First-principles data

r²SCAN+rVV10 run on hydroxylated bixbyite In2O3(111) (3.4 bridging OH per nm²) with adsorbed Cl2, molecular adsorbate, areal density 0.56 nm⁻² (remark: partly dissociated, with a bond stretched by over 18%; a bond of the surface opens) finished: shortest adsorbate–surface Cl–O distance = 1.95 Å, largest change in Cl-Cl bond length on adsorption = 0.373 Å